1. InGa3P2As2 (R3m), neutral As interstitial, 48-atom cell, from the pure elements: r2SCAN+D4 (remark: doubtful: it includes the strain energy of another functional's geometry) energy of formation 3.3 eV
2. WNb5C2N4 (P3m1), neutral niobium-site vacancy (V(Nb)) (site 4 of 5), 48-atom simulation cell: r2SCAN average nearest-neighbor outward relaxation at the defect site 0.095 Å, largest atomic shift in the host crystal 0.179 Å
3. InSbTe4 (C2/m), (100) surface, 11.1 Å film: mBEEF workfunction 5.3 eV
4. Rh3V2 (Immm), (110) facet, film 4.3 angstroms in thickness: PBEsol workfunction 4.8 eV
5. SbSe (C2/m), neutral interstitial selenium (Se(i)), 36-atom simulation cell: HSEsol calculated energy gap between occupied and unoccupied states 0.055 eV
6. Sn6GeO8 (P63mc): DD-r2SCANH calculated width of the largest electronic gap close to EF 3.334 eV, calculated energy gap between occupied and unoccupied states 3.334 eV
7. Fe2Ir3Zn (P4/mmm), (101) surface, 10.4 Å film: PBEsol+DMFT largest paramagnetic-state d-shell local moment at long times 2.508 Bohr magnetons, maximum equal-time d-shell moment 2.770 Bohr magnetons
8. VCrB2 (Amm2), Ti substituting for V, 1 in 7: r2SCAN+SOC ΔE_sub -0.2 eV
9. Li2O (Pnma), Pd substituting for Li (3-fold site), 12.5% Pd: PBEsol calculated width of the largest electronic gap close to EF 0.465 eV, calculated energy gap between occupied and unoccupied states 0.465 eV [observed: undoped Li2O (Fm-3m): band gap 8.0 eV (single crystal)]
10. MnMg3O4 (I4/mmm), (100) facet, film 10.6 angstroms in thickness: r2SCAN (remark: not the ground state) ionization potential 2.1 eV
11. ZrSrSe3 (Pnma), (010) facet, film 5.9 angstroms in thickness: vdW-DF-cx ionization potential 5.8 eV
12. BeNaP (P4/nmm), (100) facet, film 7.5 angstroms in thickness: vdW-DF3-opt1 surface energy γ 0.7 J m⁻²
13. V3N2 (R-3c), neutral vanadium-site vacancy (v(V)), 40-atom simulation cell: r2SCAN+rVV10 DOS within ~0.4 eV of EF 0.568 states/eV per atom
14. Sr2HfBiO6 (C2/m): optPBE-vdW (remark: doubtful: it includes the strain energy of another functional's geometry) heat of formation -2.8 eV atom⁻¹
15. L12 Ni3Ge (Pm-3m), Si substituting for Ge, 1 in 8: r2SCAN cell length a 3.524 Å, mean dopant–neighbour distance over the 12 closest atoms 2.464 Å, relative change in volume per atom -0.706 %
16. Sb2S3 (P21/c), nanosheet, 4-layer-thick film: HISS calculated band gap 2.8 eV [observed: bulk Sb2S3 (Pnma): band gap 1.7 eV (0 K)]
17. wolframite-type MoNiO4, beryllium atom occupying a nickel lattice site (Be(Ni)), 1 out of 4: GAM (remark: not the ground state) M_tot per cell 6 Bohr magnetons, largest on-site spin moment 1.525 Bohr magnetons
18. AlFe2W (P4/mmm), gallium atom occupying an aluminum lattice site (Ga(Al)), 1 out of 8: PBEsol (remark: doubtful: the cells may be in different spin or electronic states, so their differences needn't come from the stated change) cell length a 2.901 Å, cell length c 5.799 Å, mean dopant–neighbour distance over the 8 closest atoms 2.504 Å, relative change in volume per atom 0.915 %
19. MoZrN2 (Pnma): PET-MAD-S 1.6 (machine-learned potential) (remark: without LO-TO splitting) highest Γ-point phonon frequency 660 cm⁻¹
20. Zn4CdMgS6 (R3m): vdW-DF-cx calculated width of the largest electronic gap close to EF 1.609 eV, calculated energy gap between occupied and unoccupied states 1.609 eV
21. Hg2SnSiP4 (I-4), Te substituting for P, 1 in 16: PET-OMat-S (machine-learned potential) ΔE_sub 0.3 eV
22. tetragonal YSi2, cerium atom occupying an yttrium lattice site (Ce(Y)), 1 out of 10: r2SCAN DOS within ~0.4 eV of EF 0.564 states/eV per atom
23. ScSbSe3 (P21/m), nanosheet, 1-layer: r2SCAN+D3(BJ) EA 4.6 eV
24. Sn3Ge3Se4Te2 (Cm): PBEsol V/N 26 A^3/atom